First-principles data

baddeleyite-type NbNO, +3% uniaxial strain along [001], other dimensions held
functional: PBE
uniaxial stress, positive in tension: 11.55 GPa

Ge$_2$BiGaTe$_5$ (P3m1, trigonal), +2% uniaxial strain along [1-100]
functional: r²SCAN+rVV10
uniaxial stress, positive in tension: 0.301 GPa

Cu$_2$LiP$_2$ (I4/mmm, tetragonal), +1.2% uniaxial strain along [001]
functional: PBE
remark: doubtful
uniaxial stress, positive in tension: 2.001 GPa

Ti$_3$SrBa$_2$O$_9$ (P4/mmm, tetragonal), -4.5% uniaxial strain along [100], other dimensions held
functional: r2SCAN
uniaxial stress, positive in tension: -18.50 GPa

rutile tin dioxide (P4$_2$/mnm, tetragonal), -3% uniaxial strain along [001]
functional: PBEsol
uniaxial stress, positive in tension: -9.705 GPa

yttrium nickel borocarbide (I4/mmm, tetragonal), -3% uniaxial strain along [001]
functional: PBEsol
remark: doubtful
uniaxial stress, positive in tension: -5.282 GPa

NiCo$_5$Ti$_4$ (P4/mmm, tetragonal), +0.8% uniaxial strain along [100]
functional: PBE
uniaxial stress, positive in tension: 1.014 GPa

Al$_2$CuNi (Imm2, orthorhombic), -0.5% uniaxial strain along [001]
functional: PBEsol
remark: doubtful
uniaxial stress, positive in tension: -0.883 GPa

CdZn3Se3Te (Cm), -1.2% uniaxial strain along [010]
functional: PBE
uniaxial stress, positive in tension: -0.717 GPa

CsB$_2$C$_6$ (Amm2, orthorhombic), -1.6% uniaxial strain along [010]
functional: PBE
uniaxial stress, positive in tension: -3.415 GPa

AlCu$_2$Co$_2$ (Imm2, orthorhombic), -1.5% uniaxial strain along [100], other dimensions held
functional: PBEsol
remark: doubtful
uniaxial stress, positive in tension: -4.442 GPa

Sn$_5$Ge$_3$Si$_4$ (P3m1, trigonal), -1.5% uniaxial strain along [1-100]
functional: PBEsol
uniaxial stress, positive in tension: -1.201 GPa

BiSbTe (P3m1, trigonal), +1.5% uniaxial strain along [1-100]
functional: PBEsol
uniaxial stress, positive in tension: 0.559 GPa

ordered PbS$_{0.125}$Se$_{0.875}$ (Amm2, orthorhombic), +2% uniaxial strain along [100], other dimensions held
functional: rev-vdW-DF2
uniaxial stress, positive in tension: 2.279 GPa

stannite HgCu$_2$SiTe$_4$, +0.75% uniaxial strain along [110]
functional: PBE
remark: doubtful
uniaxial stress, positive in tension: 0.282 GPa

chalcopyrite CuInSe2 (I-42d), -2% uniaxial strain along [001]
functional: PBE
remark: doubtful
uniaxial stress, positive in tension: -0.693 GPa

ordered Ge$_{1.5}$Si$_{1.5}$N$_4$ (R3, rhombohedral), +1.5% uniaxial strain along [0001], other dimensions held
functional: PBEsol
uniaxial stress, positive in tension: 6.772 GPa

Ge5SiN8 (R-3m), -3.6% uniaxial strain along [1-100]
functional: PBEsol
uniaxial stress, positive in tension: -17.20 GPa

CuLi$_4$AsF$_3$ (P6/mmm, hexagonal), +2.25% uniaxial strain along [0001], other dimensions held
functional: PBEsol
remark: doubtful
uniaxial stress, positive in tension: 2.158 GPa

Ag3In2Sn (P4/mmm), +2.25% uniaxial strain along [100], other dimensions held
functional: r2SCAN
uniaxial stress, positive in tension: 1.880 GPa

PdAuSn4Sb4 (C222), +1.2% uniaxial strain along [010]
functional: PBE
uniaxial stress, positive in tension: 0.739 GPa

SbGaSe$_2$Te (Pm, monoclinic), +4.5% uniaxial strain along [100], other dimensions held
functional: PBE+D3(BJ)
uniaxial stress, positive in tension: 0.987 GPa

SnCsI$_2$Br perovskite (P4/mmm, tetragonal), +1% uniaxial strain along [100]
functional: PBEsol
uniaxial stress, positive in tension: 0.431 GPa

ordered In$_{0.4}$Ga$_{0.4}$Al$_{0.2}$As (Cm, monoclinic), +0.5% uniaxial strain along [001]
functional: GFN1-xTB (tight binding)
uniaxial stress, positive in tension: 0.222 GPa

NiPdSi$_2$ (P2$_1$, monoclinic), -1.5% uniaxial strain along [001]
functional: PBEsol
remark: doubtful
uniaxial stress, positive in tension: -1.061 GPa

ordered Al$_3$Si$_{0.5}$Ge$_{0.5}$ (P-6m2, hexagonal), +1.5% uniaxial strain along [1-100]
functional: PBE
uniaxial stress, positive in tension: 1.068 GPa

BiInAu$_4$ (R3, rhombohedral), -1.5% uniaxial strain along [0001]
functional: PBEsol
uniaxial stress, positive in tension: -0.790 GPa

CuNiCo$_3$ (R3m, rhombohedral), +1.6% uniaxial strain along [0001], other dimensions held
functional: PBEsol
remark: doubtful
uniaxial stress, positive in tension: 6.149 GPa

sulvanite-type copper tantalum selenide, -0.5% uniaxial strain along [111]
functional: PBE
remark: doubtful
uniaxial stress, positive in tension: -0.178 GPa

AlTa$_8$TiC$_6$ (P-6m2, hexagonal), -3% uniaxial strain along [11-20]
functional: r2SCAN
uniaxial stress, positive in tension: -12.31 GPa

CuAu-type copper indium sulfide, +2% uniaxial strain along [100]
functional: PBE
remark: doubtful
uniaxial stress, positive in tension: 1.481 GPa

lead metagermanate (Pm-3m, cubic), +2% uniaxial strain along [001]
functional: PBEsol
remark: doubtful
uniaxial stress, positive in tension: 3.739 GPa